crystal	space group	case	theory	result	expt.
Ca₂Nb₃O₈	C2/m	-	r²SCAN	B/G 3.10; longitudinal elastic wave velocity (v_l) 6.48 km/s; speed of sound (transverse waves) 3.08 km/s; average acoustic velocity 3.46 km/s; Debye temperature T_D 435 K; lower limit of lattice thermal conductivity 1.3 W m-1 K-1	-
K2V2O5	C2/m	-	r²SCAN+U	b-axis hole effective mass 4.9 m₀; hole effective mass along the a axis 7.0 m₀	-
C₆H₆As₂Cl₄N₂	P1̄	-	r²SCAN+rVV10	rigidity modulus 5.2 GPa; tensile modulus 13.5 GPa; lateral contraction ratio ν 0.29; mass density 2.28 g/cm^3; bulk modulus −V(∂P/∂V) 10.4 GPa; Ranganathan–Ostoja-Starzewski anisotropy index 2.6	-
La₈FeCo₂	C2/m	-	r²SCAN	mean net atomic charge of La from Bader analysis 0.55 e; mean net atomic charge of Fe from Bader analysis -1.45 e; mean net atomic charge of Co from Bader analysis -1.46 e	-
CaAgAl₆	P4/mmm	-	r²SCAN	plasma frequency 4.32 eV; RMS Fermi velocity 9.03 ×10⁵ m/s; interconnect figure of merit ρλ 25.2 ×10⁻¹⁶ Ω m²; minimum plasma energy ħω_p 3.54 eV; maximum Drude plasma frequency 4.66 eV; product of resistivity and electron mean free path along the most favourable axis 22.5 ×10⁻¹⁶ Ω m²	-
NbPd₂Pt₃	P2₁/m	-	r²SCAN	interband imaginary permittivity ε″ at 3 eV 26; interband imaginary permittivity ε″ at 5 eV 6.8	-
AgTi₂Te₄	P1̄	-	r²SCAN+rVV10	V_zz(Ag) -1.92 ×10²¹ V/m²; silver electric field gradient (EFG) asymmetry parameter 0.11; V_zz(Ti) 2.75 ×10²¹ V/m²; titanium electric field gradient (EFG) asymmetry parameter 0.43; absolute value of eQV_zz/h at the titanium nucleus 16.4 MHz; highest pure quadrupole resonance frequency of titanium 3.45 MHz	-
LaPt₄Al	Cmmm	-	r²SCAN	mean Bader atomic volume of lanthanum 19.9 Å^3; mean Bader atomic volume of platinum 21.1 Å^3; mean Bader atomic volume of aluminum 5.9 Å^3	-
CsLuHgTe₃	Cmcm	-	r²SCAN+rVV10	distance between the nearest mercury and tellurium atoms 2.77 Å; distance between the nearest lutetium and tellurium atoms 3.06 Å; distance between the nearest cesium and tellurium atoms 3.84 Å	-
La₃Cu₄P₄	Immm	-	r²SCAN	reflectivity at 450 nm 41 %; reflectivity at 550 nm 45 %; reflectivity at 633 nm 45 %; reflectivity at 650 nm 45 %	-
Zn₃SnF₈	Cm	-	r²SCAN	theoretical minimum direct band gap with spin-orbit coupling 4.49 eV	-
TiNb6Mn2	C2/m	-	r²SCAN	V_zz(Ti) 1.82 ×10²¹ V/m²; titanium electric field gradient (EFG) asymmetry parameter 0.86; absolute value of eQV_zz/h at the titanium nucleus 10.8 MHz; highest pure quadrupole resonance frequency of titanium 2.14 MHz; V_zz(Mn) -1.95 ×10²¹ V/m²; manganese electric field gradient (EFG) asymmetry parameter 0.96	-
Sc3Ni2In4	P-6	-	r²SCAN	distance between the nearest nickel and indium atoms 2.61 Å; distance between the nearest scandium and nickel atoms 2.70 Å; minimum In–In interatomic distance 2.86 Å	-
MgIr₂Ge	Fm3̄m	-	r²SCAN	atomic volume 14.1 A^3/atom	-
Ba2PdAg3Sb4	P-4m2	121Sb Mössbauer spectrum	r²SCAN+rVV10	mean IS (vs. InSb) -0.33 mm/s	-
P₂Te₂O₉	Cc	-	r²SCAN	b-axis hole effective mass 2.6 m₀; hole effective mass at 11° from [101] 3.3 m₀; hole effective mass at 21° from [101̄] 5.0 m₀	-
Cs₂LiLuSb₂	Ibam	-	r²SCAN+rVV10	pressure coefficient of the band gap dE_g/dP -59.9 meV/GPa; theoretical dE_g/d ln V 1.22 eV; theoretical logarithmic volume derivative of the minimum direct bandgap 0.31 eV; bulk modulus −V(∂P/∂V) 20.4 GPa	-
Mg6PtIn3	Pnnm	-	r²SCAN	optical absorption per unit volume of a small spherical particle in water between 400 and 700 nm 11 μm²/μm³; optical absorption per unit volume of a small spherical particle in water between 700 and 1350 nm 2.1 μm²/μm³	-
Y3Ir7Ga2	R-3m	-	r²SCAN	V_zz(Ga) -10.1 ×10²¹ V/m²; gallium electric field gradient (EFG) asymmetry parameter 0.00; absolute value of eQV_zz/h at the gallium nucleus 41.7 MHz; highest pure quadrupole resonance frequency of gallium 20.8 MHz	-
Mg14CoSb	P-6m2	-	r²SCAN	distance between the nearest magnesium and cobalt atoms 2.98 Å; minimum Mg–Mg interatomic distance 3.02 Å; distance between the nearest magnesium and antimony atoms 3.13 Å	-
Sr₂IrN₂	I4/mmm	-	r²SCAN	plasma frequency 1.61 eV; RMS Fermi velocity 2.04 ×10⁵ m/s; interconnect figure of merit ρλ 39.6 ×10⁻¹⁶ Ω m²; minimum plasma energy ħω_p 1.60 eV; maximum Drude plasma frequency 1.62 eV; product of resistivity and electron mean free path along the most favourable axis 37.6 ×10⁻¹⁶ Ω m²	-
Zn3(PO4)2·8H2O	C2/m	-	r²SCAN+rVV10	electron effective mass parallel to the layers 0.44 m₀; n-type DOS effective mass 0.44 m₀; effective density of states in the conduction band at 300 K 7.4e+18 per cm³; energy separation to the next conduction band 2.67 eV; m_h* 9.1 m₀; m_h* (∥ layers) 7.0 m₀	-
InTi₂F₈	Immm	-	r²SCAN+U	number of electrons in occupied 5s states per In atom 1.9; occupied In 5s band center relative to the Fermi level -2.59 eV; number of electrons in occupied 5p states per In atom 0.3; occupied In 5p band center relative to the Fermi level -6.56 eV; number of electrons in occupied 3d states per Ti atom 1.9; occupied Ti 3d band center relative to the Fermi level -5.61 eV	-
CoSbS	Pbca	-	r²SCAN	E above hull 50 meV per atom; atomisation energy per atom 3.73 eV per atom; mass density 6.99 g/cm^3; ΔE_f with SOC -0.319 eV per atom	density = 6.97 g/cm³ (pararammelsbergite type, 298 K, ordered, X-ray density)